DFT results

formula; symmetry; system; theory; remark; result; measured
Co9Si4B2; #121; Br_i defect; r²SCAN; with the framework broken; single-atom bromine binding energy in the host -5.24 eV; -
LaTa2Ir2(105); #139; -; r²SCAN; -; surface energy γ 1.91 J/m2; -
monoclinic MoO2; -; -; r²SCAN; -; "density ρ 6.47 g/cm^3; formation energy ΔEcp relative to the most competing phases -56 meV/atom; cohesive energy 5.88 eV atom⁻¹; density of states at the Fermi level 0.16 per eV per atom"; density = 6.34 g/cm³ (monoclinic), cohesive energy = 6.03 eV per atom (atomization enthalpy at 298 K, from measured heats, thermochemical cycle)
Sr6CaSn(BO3)6; R-3; -; DD-r2SCANH with spin-orbit coupling; -; computed Eg 7.81 eV; -
PtS2; #164; H_i defect; the study of a defect (r2SCAN+rVV10, against HSE06's band edges); -; defect formation enthalpy at mid-gap EF under the growth conditions most favourable to the defect 1.45 eV; -
CaFeP2O7; #2; neutral V_Fe defect; r2SCAN+U; -; change in net spin moment caused by a single vacancy 2 Bohr magnetons; -
Ba15CdZr4Ti12O48; #8; -; HSE; -; computed Eg 4.15 eV; -
Tb2FeCo3; R-3m; (10-11) surface; r²SCAN; -; workfunction 2.71 eV; -
Ga7Sn8WF40; #2; -; r²SCAN; -; "shear modulus G 19 GPa; modulus of elasticity 45 GPa"; -
Fe2GaO2(BO3); Pbam; (001) surface, on: cation, u: Fe 4.5; r2SCAN+U with 4.5 eV on Fe; -; adsorption energy E_ads of NH3 on a surface metal or metalloid cation -1.14 eV; -
Ta2Si; Fddd; (013) surface; r²SCAN; -; surface energy γ 2.72 J/m2; -
MnNi4Al3(110); #229; -; r²SCAN; -; surface energy γ 1.80 J/m2; -
BeAl2SiN4(230); #7; -; r2SCAN+rVV10; may be polar; surface energy γ 2.57 J/m2; -
La2PbTe; #123; -; r2SCAN+rVV10; -; "shear modulus G 28 GPa; modulus of elasticity 71 GPa"; -
HfZr2Se6; #164; -; HSE06+D3; -; formation energy from the elements -1.54 eV atom⁻¹; -
NiPt3Si4; #11; S_i defect; r²SCAN; -; "effective volume of one added sulfur atom 24.6 Å3; net cell magnetic moment change ΔM for one added S atom 0.00 Bohr magnetons"; -
TlYO3; #161; -; HSE; -; "computed minimum direct band gap 2.39 eV; computed E_gap with SO coupling 2.35 eV; density ρ 7.85 g/cm^3; formation energy ΔEcp relative to the most competing phases 45 meV/atom"; -
ZrPtZn; #62; -; r²SCAN; -; net magnetic moment μ 0.00 μB/atom; -
DyNiSn4; #65; -; r²SCAN; -; volume 23.1 Å^3/atom; -
CoCu; #166; -; r²SCAN; -; volume 11.2 Å^3/atom; -
Hf10Ti20N39F; #38; no spin; r²SCAN; -; "density ρ 7.62 g/cm^3; cohesive energy 6.74 eV atom⁻¹; density of states at the Fermi level 0.072 per eV per atom"; -
TiWSi(210); #62; -; r²SCAN; -; surface energy γ 2.35 J/m2; -
Ag8Ga7TiO16; #166; -; HSE; -; "density ρ 7.06 g/cm^3; formation energy ΔEcp relative to the most competing phases 60 meV/atom"; -
ZrPd6Zn(201); #123; -; r²SCAN; -; surface energy γ 1.61 J/m2; -